DFT results

formula, symmetry, case, functional, surface energy [J/m²]
ordered Zr₀.₅Ti₀.₅N, #123, "(110) surface, film thickness 4.5 Å", GGA-PBEsol, 1.65